According to r2SCAN, tetragonal ScFeNiSi2 (#119) has a mean local plus induced spin moment per Fe atom of 1.45 Bohr magnetons.

At the r2SCAN level, monoclinic VP4 (#15) shows a mean local plus induced spin moment per V atom of 1.93 Bohr magnetons.

According to r2SCAN, orthorhombic MnCuAs (#62) has a mean local plus induced spin moment per Mn atom of 4.56 Bohr magnetons.

According to r2SCAN, orthorhombic SrFeN3 (#63) has a mean local plus induced spin moment per Fe atom of 2.31 Bohr magnetons.

According to r2SCAN, monoclinic Sr2BiPtO6 (#12) has a mean local plus induced spin moment per Pt atom of 1 Bohr magnetons.

At the r2SCAN level, BaCuIrO6 (C2) shows a mean local plus induced spin moment per Ir atom of 2 Bohr magnetons.

According to r2SCAN+U, monoclinic Ni2Si(P2O7)2 (#15) has a mean local plus induced spin moment per Ni atom of 2 Bohr magnetons.

According to r2SCAN, orthorhombic Ba4GdSbO8 (#65) has a mean local plus induced spin moment per Gd atom of 7 Bohr magnetons.

According to r2SCAN, tetragonal Sr2NiO3Cl (#129) has a mean local plus induced spin moment per Ni atom of 1 Bohr magnetons.

At the r2SCAN level, orthorhombic FrGd2F7 (#65) shows a mean local plus induced spin moment per Gd atom of 7 Bohr magnetons.

At the r2SCAN+U level, LaTiO3 (R-3c) shows a mean local plus induced spin moment per Ti atom of 1 Bohr magnetons.

According to r2SCAN, tetragonal Ti4Nb3Bi (#123) (remark: With all its spins parallel, the crystal lies 31 meV per spin above this order in r2SCAN, which is far less than in the model. So its spins don't follow the model, and none of these values can be relied on) has a mean local plus induced spin moment per Ti atom of 1.2 Bohr magnetons.

At the r2SCAN level, tetragonal Sc2ZrZn (#123) (remark: With all its spins parallel, the crystal lies 3.0 meV per spin above this order in r2SCAN, which is far less than in the model. So its spins don't follow the model, and none of these values can be relied on) shows a mean local plus induced spin moment per Zr atom of 0.51 Bohr magnetons.

According to r2SCAN, tetragonal NbV2Ga4 (#139) (remark: With all its spins parallel, the crystal lies 128 meV per spin above this order in r2SCAN, which is far less than in the model. So its spins don't follow the model, and none of these values can be relied on) has a mean local plus induced spin moment per V atom of 1.6 Bohr magnetons.

According to r2SCAN+U, orthorhombic Rb2CoAuO4 (#38) has a mean local plus induced spin moment per Co atom of 2 Bohr magnetons.

At the r2SCAN+U level, perovskite InCrO3 shows a mean local plus induced spin moment per Cr atom of 3 Bohr magnetons.

At the r2SCAN level, Ba2HfIrO6 (Fm-3m) shows a mean local plus induced spin moment per Ir atom of 0.99 Bohr magnetons.

At the r2SCAN+rVV10 level, tetragonal CsRbReO4 (#82) shows a mean local plus induced spin moment per Re atom of 1 Bohr magnetons.

At the r2SCAN level, CsAgInF6 (Imma) shows a mean local plus induced spin moment per Ag atom of 1 Bohr magnetons.

At the r2SCAN+U level, double perovskite Ba2MnMoO6 shows a mean local plus induced spin moment per Mn atom of 5 Bohr magnetons.

At the r2SCAN+U level, RaCr2(P2O7)2 (P-1) shows a mean local plus induced spin moment per Cr atom of 3 Bohr magnetons.

According to r2SCAN, monoclinic KTlOs2O8 (#12) has a mean local plus induced spin moment per Os atom of 1 Bohr magnetons.

According to r2SCAN, CoCN2 (P63/mmc) has a mean local plus induced spin moment per Co atom of 2.86 Bohr magnetons.

According to r2SCAN+U, monoclinic NaCrTi2O6 (#15) has a mean local plus induced spin moment per Cr atom of 3 Bohr magnetons.

At the r2SCAN level, Ba2MnTe2F2 (P-4m2) shows a mean local plus induced spin moment per Mn atom of 4.86 Bohr magnetons.

At the r2SCAN+U level, orthorhombic Eu2SnO4 (#55) shows a mean local plus induced spin moment per Eu atom of 6.99 Bohr magnetons.

According to r2SCAN+U+rVV10, monoclinic MnF4 (#14) has a mean local plus induced spin moment per Mn atom of 3 Bohr magnetons.

According to r2SCAN+rVV10, monoclinic C12H10Br2FeN2O6 (#14) has a mean local plus induced spin moment per Fe atom of 4 Bohr magnetons.

At the r2SCAN level, Ba4MnGa2S6F4 (Cmce) shows a mean local plus induced spin moment per Mn atom of 5 Bohr magnetons.

At the r2SCAN+U level, HfV2O6 (C2/m) shows a mean local plus induced spin moment per V atom of 1 Bohr magnetons.

According to r2SCAN+U, rhombohedral CuHPO4 (#148) has a mean local plus induced spin moment per Cu atom of 1 Bohr magnetons.

At the r2SCAN level, orthorhombic KFe2Se3 (#63) shows a mean local plus induced spin moment per Fe atom of 3.76 Bohr magnetons.